Relaxed structures from a DFT study of an O vacancy near the interface of amorphous La2O3 on amorphous SiO2

They can include metastable forms and reference structures, such as a clean host or a free molecule. Learned potentials proposed many of the starting structures, and made any amorphous part.

A periodic cell (La36O123Si35, charge +2), relaxed in r2SCAN:
194
Lattice="11 0 0 0 11 0 0 0 26.0342" pbc="T T T"
La 4.935 10.541 0.043
Si 1.241 3.932 0.116
O 4.643 5.888 0.326
O 5.884 8.186 0.307
La 1.338 0.847 0.417
O 0.855 8.216 0.374
O 7.394 10.942 0.588
La 8.589 3.031 0.746
La 10.159 6.531 0.75
O 9.946 0.51 0.802
O 2.679 3.476 0.796
O 0.03 3.372 1.05
O 3.056 10.466 1.066
O 5.744 3.26 1.504
La 2.619 6.943 1.486
O 8.597 5.12 2.066
La 7.233 9.151 2.474
O 5.392 10.668 2.485
O 0.516 6.117 2.584
La 6.255 5.487 2.68
O 1.356 0.963 2.832
O 9.522 8.708 2.815
O 8.583 2.231 2.886
La 3.306 3.581 3.138
O 3.881 5.843 3.189
La 10.107 0.194 3.258
O 2.473 8.279 3.39
La 3.154 10.534 3.432
La 6.399 1.652 3.571
La 10.293 4.101 3.692
O 6.371 7.591 3.997
O 5.682 3.994 4.221
La 0.223 7.747 4.218
O 7.909 10.576 4.395
O 3.79 1.787 4.529
O 1.575 3.801 4.66
O 10.411 1.979 4.925
O 0.526 10.14 5.022
La 4.025 7.428 5.177
O 10.236 5.638 5.484
La 1.543 1.617 5.568
O 6.691 1.948 5.853
O 3.516 9.842 5.925
La 7.65 8.621 5.986
O 1.71 7.469 6.149
La 8.734 1.144 6.341
La 5.146 3.546 6.416
La 1.482 5.166 6.631
O 3.837 5.611 6.888
O 5.645 8.092 6.957
La 1.474 9.576 7.066
O 1.862 2.838 7.556
O 9.12 7.939 7.638
O 7.599 10.383 7.57
O 9.027 3.11 7.664
La 8.986 5.554 7.735
La 5.081 10.408 7.728
O 10.749 0.328 7.815
O 6.524 4.851 7.984
O 5.187 1.91 8.363
O 0.151 5.186 8.548
O 2.892 10.741 8.673
La 5.044 6.662 8.825
La 10.798 2.588 9.044
La 9.425 9.852 9.118
La 7.213 2.895 9.223
La 3.174 2.126 9.422
O 5.021 9.002 9.7
O 9.024 1.344 10.049
O 8.68 4.674 10.126
O 0.323 8.641 10.503
La 0.973 5.894 10.595
O 3.117 6.758 10.626
O 1.276 3.507 10.674
La 2.709 9.671 10.816
O 6.129 6.537 11.041
O 2.494 0.914 11.222
O 4.152 3.591 11.334
O 8.52 9.765 11.323
O 6.578 2.322 11.499
La 6.381 8.809 11.614
La 8.024 5.321 12.134
La 8.569 1.117 12.228
Si 5.368 3.052 12.28
O 4.8 10.402 12.364
La 4.256 5.989 12.581
La 1.982 2.564 12.664
O 10.562 6.219 12.673
La 10.262 8.743 12.66
O 0.014 1.393 13.03
O 5.911 4.364 13.057
O 1.872 5.089 13.08
O 1.581 9.521 13.058
O 8.841 3.326 13.239
O 4.612 1.976 13.28
O 8.132 7.63 13.301
Si 4.715 0.373 13.634
Si 0.527 5.598 13.839
O 5.63 7.623 13.757
O 9.492 10.621 14.007
O 3.312 0.145 14.419
Si 10.597 0.709 14.456
Si 7.054 7.694 14.534
Si 2.065 10.098 14.481
O 6.071 0.239 14.552
Si 9.454 3.428 14.725
O 10.781 4.406 14.659
O 0.922 6.805 14.888
O 0.869 10.981 15.182
O 9.94 1.973 15.292
O 3.494 6.255 15.364
O 2.56 8.822 15.36
O 7.233 9.056 15.405
O 7.369 6.481 15.57
O 8.285 4.038 15.684
Si 2.231 7.29 15.719
Si 6.647 10.476 15.883
O 5.612 4.675 16.14
Si 7.205 5.069 16.325
O 7.777 0.356 16.65
Si 4.203 5.336 16.567
O 3.079 4.227 16.942
O 5.409 10.279 16.903
O 2.06 7.244 17.327
O 0.887 2.893 17.728
O 4.447 6.344 17.816
O 7.541 5.131 17.922
Si 8.223 1.117 18.009
O 9.829 1.318 18.106
O 7.489 2.557 18.158
Si 2.312 3.508 18.179
Si 3.309 7.378 18.372
Si 5.127 9.867 18.436
O 3.874 8.868 18.453
O 3.302 2.333 18.671
Si 10.677 2.539 18.756
O 9.665 3.801 18.939
Si 8.046 3.912 18.869
O 6.458 9.14 19.061
O 4.739 0.187 19.296
O 7.798 0.316 19.338
O 1.908 4.546 19.366
Si 3.675 1.27 19.825
O 2.838 6.942 19.83
Si 7.54 9.892 20.016
O 0.308 2.168 20.21
O 2.349 0.503 20.346
O 8.98 9.186 20.289
O 7.474 4.051 20.385
Si 2.462 5.535 20.515
O 4.311 2.143 21.048
Si 1.008 1.013 21.113
O 3.81 4.822 21.051
O 0.322 8.233 21.245
O 10.935 10.823 21.221
Si 10.205 9.399 21.357
O 6.753 10.12 21.411
O 1.447 5.926 21.73
Si 4.298 3.533 21.865
Si 7.34 3.831 21.972
Si 1.311 7.466 22.28
O 2.857 8.027 22.32
O 5.773 3.835 22.436
O 7.939 2.395 22.474
O 1.502 1.589 22.553
O 8.023 5.051 22.781
O 9.52 9.351 22.814
Si 6.252 10.069 22.908
O 3.343 3.413 23.184
O 4.715 9.646 23.191
O 6.335 0.537 23.596
Si 3.834 8.321 23.552
Si 2.327 2.252 23.777
O 0.785 7.732 23.794
O 7.126 9.016 23.768
Si 7.511 1.653 23.858
O 4.852 7.143 23.99
Si 8.698 8.699 24.003
O 8.91 7.117 24.168
Si 8.231 5.633 24.27
O 8.774 0.87 24.532
O 0.924 10.317 24.749
O 3.289 1.41 24.778
O 1.221 2.993 24.751
O 6.926 2.691 24.927
O 2.988 8.634 24.911
Si 1.292 8.801 24.974
O 6.802 5.859 25.064
O 9.186 4.812 25.234
O 9.123 9.335 25.435
La 4.821 3.612 25.545
Si 5.562 6.875 25.452
O 1.213 5.509 25.938
Si 8.82 10.893 25.872

A periodic cell (La36O123Si35, charge +1, net moment 1 μB), relaxed in r2SCAN:
194
Lattice="11 0 0 0 11 0 0 0 26.0342" pbc="T T T"
La 4.876 10.527 0.112
O 4.687 5.858 0.312
O 5.807 8.208 0.299
La 1.32 0.946 0.376
O 0.9 8.226 0.382
O 7.392 10.938 0.621
O 2.703 3.48 0.704
O 9.952 0.544 0.797
La 8.671 3.09 0.768
O 0.107 3.407 0.891
La 10.231 6.524 0.91
O 2.951 10.525 1.1
La 2.713 7.035 1.448
O 5.932 3.237 1.529
O 8.614 5.069 2.193
La 7.258 9.068 2.472
O 5.321 10.656 2.464
O 0.779 6.142 2.598
O 9.554 8.424 2.621
O 1.359 1.296 2.841
La 6.166 5.351 2.754
O 8.558 2.178 2.857
La 2.272 3.816 3.116
La 10.1 0.256 3.233
O 3.84 5.623 3.278
O 2.583 8.345 3.328
La 6.418 1.557 3.443
La 3.006 10.628 3.475
O 6.327 7.526 3.936
La 0.212 7.757 4.204
O 7.995 10.495 4.21
La 9.317 4.14 4.308
O 6.741 3.993 4.478
O 3.429 2.547 4.707
O 0.72 10.227 4.788
O 10.14 1.854 4.958
O 0.796 4.07 4.951
La 4.013 7.457 5.117
O 9.277 6.233 5.595
La 1.277 1.78 5.663
O 6.294 1.405 5.77
O 3.499 9.975 5.799
La 7.715 8.221 5.99
O 1.709 7.465 6.081
La 5.193 3.498 6.24
La 8.539 0.946 6.365
La 1.643 5.223 6.82
O 3.938 5.585 6.822
O 5.548 8.171 6.766
La 1.435 9.666 6.981
O 8.913 3.052 7.519
O 7.629 10.204 7.542
La 5.11 10.48 7.506
O 1.724 2.875 7.647
O 10.744 0.357 7.735
La 8.907 5.522 7.928
O 6.529 4.728 8.021
O 5.136 1.954 8.275
O 7.86 7.487 8.345
O 0.187 5.281 8.605
O 2.901 10.706 8.604
La 5.462 6.757 8.69
La 10.676 2.61 9.062
La 9.337 9.761 9.119
La 7.125 2.809 9.216
La 3.137 2.087 9.393
O 5.078 9.037 9.681
O 8.955 1.204 9.961
O 8.743 4.391 10.195
O 0.151 8.441 10.491
O 1.252 3.434 10.664
La 0.991 5.939 10.664
La 2.862 9.607 10.753
O 3.058 6.939 10.854
O 6.16 6.468 11.088
O 2.565 0.861 11.207
O 4.142 3.553 11.346
O 8.534 9.751 11.345
O 6.55 2.249 11.501
La 6.415 8.758 11.57
La 8.025 5.251 12.137
La 8.569 1.076 12.188
Si 5.359 3.009 12.286
O 4.844 10.356 12.358
La 1.989 2.512 12.626
La 4.274 5.98 12.592
La 10.268 8.695 12.648
O 10.565 6.163 12.713
O 10.993 1.358 12.995
O 1.603 9.482 13.001
O 5.933 4.306 13.062
O 1.877 5.024 13.114
O 4.613 1.934 13.295
O 8.833 3.271 13.262
O 8.156 7.578 13.292
Si 4.734 0.329 13.624
O 5.654 7.609 13.777
Si 0.537 5.539 13.869
O 9.469 10.601 13.994
O 3.331 0.086 14.404
Si 10.592 0.672 14.423
Si 2.072 10.054 14.425
Si 7.087 7.668 14.524
O 6.088 0.204 14.552
Si 9.46 3.377 14.737
O 10.779 4.359 14.694
O 0.934 6.741 14.925
O 0.873 10.936 15.126
O 9.966 1.927 15.297
O 2.548 8.789 15.331
O 3.527 6.252 15.368
O 7.296 9.029 15.399
O 7.408 6.455 15.568
O 8.294 3.988 15.703
Si 2.246 7.264 15.719
Si 6.686 10.441 15.868
O 5.641 4.664 16.158
Si 7.237 5.049 16.328
Si 4.238 5.343 16.569
O 7.79 0.346 16.652
O 3.104 4.248 16.949
O 5.452 10.208 16.889
O 2.095 7.244 17.333
O 0.952 2.857 17.713
O 4.487 6.354 17.816
O 7.587 5.125 17.923
Si 8.258 1.105 18.003
O 9.867 1.298 18.09
O 7.538 2.55 18.176
Si 2.353 3.511 18.179
Si 3.342 7.377 18.376
Si 5.172 9.846 18.431
O 3.903 8.867 18.484
O 3.377 2.364 18.665
Si 10.729 2.515 18.727
O 9.737 3.793 18.891
Si 8.117 3.91 18.861
O 6.494 9.127 19.084
O 4.809 0.199 19.25
O 7.844 0.304 19.334
O 1.921 4.537 19.372
Si 3.752 1.278 19.796
O 2.868 6.928 19.831
Si 7.57 9.895 20.033
O 0.353 2.146 20.186
O 2.42 0.504 20.29
O 9.006 9.182 20.311
O 7.601 4.072 20.391
Si 2.493 5.523 20.519
O 4.403 2.132 21.022
O 3.845 4.799 21.028
Si 1.08 0.995 21.07
O 0.02 10.794 21.18
O 0.326 8.203 21.258
Si 10.241 9.4 21.365
O 6.778 10.154 21.419
O 1.498 5.925 21.748
Si 4.389 3.527 21.835
Si 7.436 3.849 21.975
Si 1.339 7.469 22.292
O 2.875 8.057 22.315
O 5.859 3.874 22.377
O 1.598 1.569 22.499
O 8.001 2.4 22.475
O 8.113 5.051 22.811
O 9.563 9.426 22.824
Si 6.278 10.108 22.921
O 3.469 3.378 23.168
O 4.743 9.665 23.179
Si 3.853 8.352 23.549
O 6.348 0.582 23.595
Si 2.41 2.245 23.725
O 0.82 7.758 23.799
O 7.161 9.054 23.768
Si 7.54 1.682 23.865
O 4.842 7.151 23.985
Si 8.738 8.745 24.001
O 8.969 7.165 24.101
Si 8.293 5.695 24.283
O 8.779 0.873 24.545
O 1.286 3.055 24.61
O 3.303 1.388 24.77
O 0.917 10.342 24.756
O 6.986 2.749 24.916
O 3.01 8.692 24.909
O 6.854 5.945 25.043
Si 1.305 8.833 24.984
O 9.222 4.908 25.295
Si 5.57 6.882 25.439
O 9.137 9.361 25.445
La 4.864 3.572 25.632
O 1.313 5.575 25.875
Si 8.811 10.91 25.892
Si 1.304 3.993 25.999

A periodic cell (La36O123Si35, charge +2), relaxed in r2SCAN:
194
Lattice="11 0 0 0 11 0 0 0 26.0342" pbc="T T T"
La 4.874 10.499 0.088
O 4.677 5.842 0.33
O 5.818 8.178 0.323
La 1.311 0.896 0.389
O 0.908 8.188 0.383
O 7.384 10.893 0.627
O 2.705 3.444 0.708
O 9.942 0.497 0.831
La 8.679 3.036 0.778
O 0.11 3.348 0.907
La 10.224 6.488 0.871
O 2.965 10.487 1.118
La 2.708 7.005 1.445
O 5.878 3.243 1.55
O 8.616 5.01 2.191
La 7.246 9.051 2.479
O 5.33 10.635 2.49
O 0.797 6.105 2.58
O 9.528 8.349 2.574
La 6.169 5.365 2.735
O 1.337 1.196 2.898
O 8.485 2.086 2.884
La 2.309 3.772 3.108
La 10.075 0.201 3.268
O 3.858 5.585 3.35
La 6.302 1.627 3.395
O 2.613 8.291 3.353
La 3.023 10.561 3.475
O 6.289 7.54 3.953
La 0.188 7.679 4.16
La 9.315 4.111 4.302
O 8.087 10.266 4.424
O 6.72 4.03 4.488
O 3.469 2.502 4.69
O 0.652 10.105 4.84
O 0.794 3.973 4.895
O 10.11 1.802 4.977
La 4.035 7.409 5.147
O 9.469 6.188 5.523
O 6.248 1.432 5.709
La 1.248 1.717 5.654
O 3.509 9.885 5.847
La 7.714 8.357 5.987
O 1.652 7.458 6.114
La 5.156 3.507 6.217
La 8.442 1.024 6.377
La 1.518 5.196 6.752
O 3.816 5.544 6.88
O 5.613 8.064 6.894
La 1.484 9.613 6.994
O 8.846 3.149 7.501
O 1.674 2.869 7.623
O 7.556 10.283 7.582
La 5.109 10.445 7.584
O 10.726 0.304 7.664
La 8.855 5.642 7.896
O 8.938 7.926 7.977
O 6.483 4.923 8.099
O 5.151 2.013 8.265
O 0.104 5.246 8.572
O 2.892 10.75 8.599
La 5.021 6.673 8.823
La 10.639 2.716 9.043
La 9.435 9.874 9.135
La 7.096 2.95 9.242
La 3.121 2.127 9.36
O 5.015 9.01 9.687
O 8.95 1.34 9.974
O 8.739 4.541 10.182
O 0.346 8.613 10.519
O 1.234 3.491 10.643
La 0.972 5.93 10.619
O 3.123 6.75 10.615
La 2.753 9.675 10.775
O 6.153 6.521 11.037
O 2.525 0.911 11.182
O 4.151 3.577 11.31
O 8.543 9.79 11.342
O 6.558 2.29 11.508
La 6.401 8.811 11.57
La 8.57 1.122 12.198
La 8.027 5.308 12.163
Si 5.35 3.037 12.276
O 4.83 10.398 12.361
La 1.978 2.558 12.62
La 4.274 5.994 12.576
O 10.578 6.22 12.688
La 10.284 8.751 12.662
O 0.013 1.383 13.002
O 5.906 4.35 13.045
O 1.622 9.504 13.036
O 1.889 5.089 13.063
O 8.846 3.318 13.248
O 4.595 1.971 13.282
O 8.158 7.613 13.281
Si 4.731 0.367 13.632
O 5.658 7.618 13.74
Si 0.552 5.591 13.842
O 9.486 10.63 13.994
O 3.334 0.125 14.421
Si 10.605 0.704 14.434
Si 7.082 7.694 14.514
Si 2.085 10.082 14.464
O 6.087 0.252 14.552
O 10.811 4.388 14.648
Si 9.478 3.42 14.725
O 0.952 6.782 14.904
O 0.877 10.964 15.146
O 9.97 1.967 15.286
O 3.533 6.261 15.362
O 2.566 8.814 15.361
O 7.276 9.064 15.368
O 7.4 6.486 15.561
O 8.321 4.043 15.688
Si 2.26 7.282 15.727
Si 6.676 10.472 15.867
O 5.654 4.679 16.144
Si 7.244 5.077 16.33
Si 4.243 5.342 16.564
O 7.791 0.356 16.652
O 3.113 4.239 16.934
O 5.443 10.225 16.882
O 2.099 7.236 17.336
O 0.949 2.865 17.712
O 4.491 6.347 17.814
O 7.59 5.134 17.925
Si 8.259 1.113 18.007
O 9.868 1.306 18.085
O 7.538 2.558 18.168
Si 2.36 3.506 18.17
Si 3.349 7.37 18.381
Si 5.172 9.848 18.425
O 3.91 8.86 18.475
O 3.376 2.351 18.653
Si 10.729 2.52 18.73
O 9.735 3.797 18.899
Si 8.114 3.914 18.865
O 6.501 9.133 19.066
O 4.807 0.192 19.255
O 7.847 0.311 19.34
O 1.942 4.534 19.364
Si 3.742 1.267 19.79
O 2.883 6.921 19.837
Si 7.573 9.893 20.026
O 0.352 2.142 20.188
O 2.408 0.49 20.277
O 9.007 9.177 20.304
O 7.591 4.054 20.397
Si 2.5 5.514 20.52
O 4.383 2.119 21.024
Si 1.073 0.981 21.064
O 3.841 4.789 21.055
O 0.006 10.789 21.188
O 0.337 8.199 21.251
Si 10.241 9.386 21.359
O 6.78 10.135 21.418
O 1.494 5.913 21.742
Si 4.378 3.506 21.847
Si 7.426 3.828 21.981
Si 1.341 7.455 22.285
O 2.88 8.037 22.32
O 5.85 3.841 22.395
O 1.601 1.537 22.499
O 7.998 2.386 22.499
O 8.096 5.036 22.816
O 9.565 9.378 22.822
Si 6.288 10.077 22.92
O 3.466 3.344 23.189
O 4.752 9.642 23.196
O 6.364 0.545 23.612
Si 3.857 8.328 23.553
Si 2.408 2.201 23.732
O 0.821 7.736 23.797
O 7.165 9.014 23.766
Si 7.541 1.659 23.883
O 4.844 7.128 24.002
Si 8.741 8.707 24.004
O 8.968 7.127 24.15
Si 8.28 5.656 24.294
O 8.786 0.866 24.577
O 1.28 2.998 24.626
O 3.302 1.344 24.78
O 0.913 10.314 24.775
O 6.973 2.709 24.95
O 3.014 8.671 24.914
Si 1.308 8.802 24.983
O 6.842 5.902 25.063
O 9.205 4.851 25.299
O 9.143 9.336 25.443
Si 5.57 6.858 25.453
La 4.854 3.566 25.602
O 1.3 5.525 25.875
Si 8.809 10.875 25.904
Si 1.298 3.944 26.005

A periodic cell (La36O123Si35, charge +2), relaxed in HSE06:
194
Lattice="11 0 0 0 11 0 0 0 26.0342" pbc="T T T"
Si 1.398 3.811 0.049
O 4.556 5.774 0.026
La 4.923 10.446 0.013
O 0.933 8.095 0.293
O 5.685 8.108 0.272
La 1.36 0.768 0.461
O 7.422 10.822 0.572
La 8.707 2.956 0.749
O 9.967 0.465 0.832
O 2.741 3.24 0.825
La 10.461 6.235 0.779
O 0.104 3.372 0.921
O 3.045 10.318 1.078
La 2.869 7.131 1.34
O 6.024 3.298 1.581
O 8.821 4.971 2.163
O 5.407 10.657 2.436
O 0.996 6.109 2.536
La 7.276 9.074 2.475
La 6.48 5.357 2.778
O 9.56 8.565 2.77
O 1.323 0.829 2.906
O 8.578 2.082 2.894
O 4.15 5.83 2.913
La 2.796 3.953 3.192
La 10.067 0.037 3.312
La 6.353 1.619 3.428
O 2.705 8.303 3.404
La 3.205 10.564 3.421
O 6.431 7.56 4.009
La 9.747 3.885 4.102
La 0.295 7.664 4.114
O 3.814 2.227 4.312
O 7.892 10.381 4.402
O 1.04 3.695 4.649
O 6.676 4.082 4.561
La 4.064 7.18 4.965
O 0.37 9.89 4.952
O 10.222 1.699 5.09
La 1.481 1.543 5.518
O 3.525 5.016 5.545
O 10.157 5.71 5.609
O 6.327 1.483 5.759
La 7.483 8.561 6.022
O 3.102 10.607 5.962
O 1.844 7.374 6.114
La 5.097 3.382 6.159
La 8.45 1.042 6.406
La 1.374 5.112 6.498
O 5.39 8.061 6.923
La 1.355 9.473 7.038
O 1.805 2.827 7.526
O 8.752 3.152 7.634
O 7.469 10.304 7.606
O 8.938 7.912 7.713
La 4.904 10.496 7.678
La 9.072 5.633 7.796
O 10.642 0.23 7.942
O 5.094 1.715 8.436
O 5.23 4.56 8.444
O 0.127 5.261 8.543
O 2.835 9.911 8.678
La 10.757 2.495 8.95
La 4.93 6.882 9.14
La 9.278 9.763 9.162
La 3.376 2.889 9.341
La 7.025 2.992 9.261
O 5.175 9.152 9.906
O 8.259 4.909 9.991
O 8.941 1.538 10.074
O 1.173 3.599 10.571
La 0.877 6.066 10.612
O 10.878 8.331 10.555
O 3.088 6.786 10.656
O 2.686 1.23 10.845
La 2.961 9.979 10.869
O 6.018 6.693 11.202
O 8.482 9.9 11.4
O 6.522 2.515 11.574
O 4.098 3.805 11.557
La 6.401 8.954 11.809
La 7.939 5.41 12.143
La 8.551 1.239 12.226
Si 5.345 3.21 12.43
O 4.847 10.61 12.441
La 1.948 2.652 12.486
La 4.196 6.099 12.711
O 10.51 6.243 12.717
La 10.198 8.772 12.698
O 0.037 1.464 12.999
O 1.578 9.651 12.989
O 1.82 5.124 13.078
O 8.858 3.45 13.223
O 5.912 4.518 13.186
O 4.601 2.121 13.413
O 8.098 7.637 13.359
Si 4.715 0.521 13.748
Si 0.496 5.636 13.864
O 5.609 7.702 13.892
O 9.467 10.729 13.959
O 3.282 0.218 14.441
Si 10.59 0.784 14.417
Si 2.038 10.162 14.446
Si 7.051 7.739 14.62
O 6.054 0.347 14.662
Si 9.444 3.507 14.723
O 10.767 4.473 14.724
O 0.919 6.846 14.9
O 0.83 0.013 15.154
O 9.92 2.037 15.251
O 2.53 8.861 15.29
O 3.477 6.295 15.382
O 7.29 9.146 15.395
O 8.261 4.095 15.674
O 7.38 6.566 15.685
Si 2.221 7.346 15.727
Si 6.663 10.522 15.935
O 5.629 4.733 16.177
Si 7.219 5.119 16.375
Si 4.209 5.378 16.579
O 7.784 0.385 16.714
O 3.1 4.261 16.949
O 5.42 10.233 16.92
O 2.08 7.339 17.334
O 0.957 2.852 17.743
O 4.456 6.396 17.809
O 7.596 5.141 17.959
Si 8.269 1.134 18.06
O 9.876 1.32 18.125
O 7.553 2.577 18.208
Si 2.376 3.486 18.174
Si 3.321 7.407 18.393
O 3.906 8.88 18.544
Si 5.174 9.854 18.465
O 3.405 2.328 18.616
Si 10.742 2.528 18.772
O 9.752 3.809 18.928
Si 8.133 3.93 18.895
O 6.523 9.136 19.047
O 4.828 0.195 19.298
O 7.852 0.324 19.381
O 1.977 4.486 19.39
Si 3.749 1.275 19.789
O 2.856 6.891 19.822
Si 7.603 9.877 20.009
O 0.356 2.147 20.231
O 9.048 9.173 20.233
O 2.409 0.506 20.263
O 7.606 4.07 20.417
Si 2.505 5.492 20.53
O 4.368 2.143 21.013
Si 1.089 0.974 21.084
O 3.829 4.795 21.126
O 0.361 8.198 21.178
O 0.023 10.78 21.187
Si 10.261 9.372 21.31
O 6.827 10.055 21.409
O 1.48 5.906 21.723
Si 4.378 3.497 21.883
Si 7.432 3.834 21.994
Si 1.357 7.459 22.219
O 2.89 8.053 22.239
O 5.859 3.824 22.397
O 1.642 1.483 22.525
O 8.021 2.403 22.515
O 8.09 5.053 22.812
O 9.562 9.325 22.757
Si 6.33 10.041 22.904
O 3.498 3.27 23.235
O 4.777 9.653 23.153
Si 3.888 8.321 23.458
O 6.425 0.512 23.575
O 0.83 7.732 23.722
Si 2.464 2.1 23.774
O 4.928 7.151 23.834
O 7.194 8.989 23.774
Si 7.566 1.645 23.88
Si 8.777 8.677 23.977
O 9.019 7.103 24.149
Si 8.296 5.653 24.292
O 8.825 0.887 24.585
O 1.35 2.853 24.715
O 3.38 1.241 24.796
O 3.038 8.604 24.825
O 0.971 10.28 24.775
Si 1.337 8.759 24.922
O 6.963 2.658 24.96
O 6.877 5.929 25.065
O 9.203 4.794 25.268
Si 5.536 6.822 25.325
O 9.215 9.336 25.383
La 4.877 3.514 25.675
O 1.478 5.381 25.867
Si 8.858 10.849 25.878

A periodic cell (La36O123Si35, charge +1, net moment 1 μB), relaxed in HSE06:
194
Lattice="11 0 0 0 11 0 0 0 26.0342" pbc="T T T"
O 4.539 5.771 0.015
Si 1.335 3.865 0.077
La 4.894 10.437 0.063
O 5.683 8.102 0.281
O 0.951 8.157 0.316
La 1.316 0.843 0.462
O 7.395 10.789 0.593
O 9.952 0.409 0.848
La 8.693 2.985 0.775
O 0.085 3.245 0.895
O 2.703 3.34 0.852
La 10.321 6.442 0.896
O 3.012 10.445 1.091
La 2.787 7.013 1.382
O 6.042 3.28 1.582
O 8.768 4.976 2.202
La 7.237 9.016 2.491
O 5.379 10.598 2.463
O 0.88 6.144 2.585
O 9.525 8.385 2.639
La 6.446 5.315 2.804
O 1.28 0.901 2.941
O 8.569 2.042 2.865
O 4.096 5.738 2.957
La 10.038 0.047 3.296
La 2.75 3.838 3.299
O 2.695 8.278 3.395
La 3.127 10.579 3.445
La 6.324 1.56 3.468
O 6.384 7.501 4.037
O 4.029 2.244 4.178
La 9.616 3.903 4.185
La 0.233 7.638 4.205
O 7.904 10.291 4.389
O 6.914 4.031 4.563
O 0.984 3.659 4.793
La 3.993 7.154 4.974
O 0.417 9.89 4.957
O 10.113 1.665 5.051
O 3.536 4.955 5.642
La 1.256 1.526 5.671
O 10.059 5.752 5.651
O 6.268 1.385 5.838
O 3.129 10.613 5.923
O 1.782 7.388 6.116
La 7.389 8.542 6.057
La 5.291 3.503 6.21
La 8.461 1.011 6.486
La 1.346 5.118 6.655
O 5.25 8.202 6.87
La 1.447 9.531 7.052
O 1.432 2.748 7.649
O 8.686 3.106 7.581
O 7.397 10.305 7.642
La 4.943 10.676 7.556
O 10.594 10.987 7.692
La 8.81 5.596 7.76
O 8.73 7.866 7.82
O 6.317 5.021 8.038
O 5.024 2.065 8.299
O 10.971 5.248 8.61
O 2.856 10.731 8.731
La 4.996 6.873 9.012
La 9.301 9.75 9.12
La 10.532 2.867 9.17
La 6.98 3.02 9.274
La 3.001 2.262 9.377
O 5.071 9.097 9.809
O 8.883 1.385 9.991
O 8.6 4.549 10.151
La 1.063 6.074 10.528
O 0.172 8.463 10.505
O 1.188 3.569 10.684
La 2.865 9.785 10.845
O 3.185 7.042 10.885
O 6.162 6.617 11.084
O 2.562 1.037 11.22
O 4.122 3.656 11.384
O 8.505 9.811 11.374
O 6.497 2.298 11.531
La 6.392 8.88 11.696
La 8.024 5.357 12.142
La 8.548 1.161 12.173
Si 5.331 3.089 12.315
O 4.812 10.476 12.432
La 1.96 2.644 12.641
La 10.267 8.761 12.641
La 4.265 6.05 12.676
O 10.611 6.256 12.658
O 10.997 1.466 13.002
O 5.942 4.4 13.042
O 1.569 9.599 13.04
O 1.923 5.136 13.105
O 8.821 3.37 13.23
O 8.173 7.619 13.338
O 4.578 2.051 13.36
Si 4.701 0.448 13.696
Si 0.558 5.63 13.823
O 5.679 7.648 13.825
O 9.483 10.683 13.957
Si 10.581 0.763 14.412
O 3.303 0.173 14.468
Si 2.039 10.145 14.473
O 6.056 0.313 14.61
O 10.804 4.421 14.612
Si 7.11 7.731 14.573
Si 9.464 3.469 14.698
O 0.934 6.799 14.925
O 0.842 0.033 15.158
O 9.933 2.017 15.273
O 2.51 8.854 15.349
O 3.518 6.307 15.385
O 7.3 9.133 15.372
O 8.325 4.117 15.672
O 7.425 6.571 15.666
Si 2.234 7.323 15.736
Si 6.682 10.52 15.891
O 5.671 4.746 16.153
Si 7.264 5.13 16.36
Si 4.251 5.387 16.572
O 7.807 0.402 16.657
O 3.145 4.264 16.945
O 5.465 10.248 16.915
O 2.102 7.288 17.348
O 0.987 2.868 17.729
O 4.497 6.391 17.814
Si 8.29 1.143 18.008
O 7.619 5.151 17.952
O 9.898 1.326 18.104
O 7.582 2.59 18.173
Si 2.399 3.512 18.173
Si 3.354 7.401 18.387
O 3.923 8.885 18.5
Si 5.189 9.865 18.451
O 3.415 2.353 18.637
Si 10.766 2.535 18.748
O 9.78 3.82 18.897
Si 8.161 3.933 18.88
O 6.519 9.144 19.076
O 4.825 0.202 19.283
O 7.855 0.332 19.321
O 1.985 4.528 19.372
Si 3.764 1.289 19.798
O 2.903 6.916 19.831
Si 7.607 9.913 20.007
O 0.373 2.163 20.211
O 9.052 9.212 20.243
O 2.426 0.527 20.285
O 7.659 4.053 20.413
Si 2.519 5.519 20.528
O 4.4 2.15 21.017
Si 1.102 1.007 21.093
O 3.837 4.799 21.107
O 0.347 8.219 21.197
O 0.04 10.809 21.195
Si 10.263 9.409 21.324
O 6.847 10.154 21.406
O 1.491 5.937 21.718
Si 4.404 3.514 21.875
Si 7.465 3.82 21.993
Si 1.352 7.486 22.236
O 2.878 8.087 22.238
O 5.888 3.855 22.36
O 1.638 1.548 22.527
O 8.02 2.375 22.514
O 8.143 5.009 22.834
O 9.558 9.384 22.766
Si 6.318 10.085 22.893
O 4.767 9.681 23.097
O 3.526 3.307 23.224
Si 3.877 8.366 23.453
O 6.395 0.536 23.603
O 0.842 7.766 23.741
O 7.178 9.014 23.741
Si 2.46 2.174 23.78
O 4.899 7.185 23.839
Si 7.554 1.654 23.9
Si 8.757 8.695 23.954
O 8.999 7.122 24.065
Si 8.3 5.671 24.298
O 8.795 0.876 24.613
O 1.362 2.967 24.694
O 3.357 1.313 24.813
O 3.044 8.682 24.822
O 0.952 10.325 24.772
Si 1.342 8.812 24.94
O 6.963 2.696 24.953
O 6.861 5.959 25.024
O 9.194 4.886 25.341
Si 5.515 6.83 25.322
O 9.182 9.314 25.382
La 4.849 3.494 25.724
Si 8.828 10.826 25.898
O 1.335 5.443 25.959
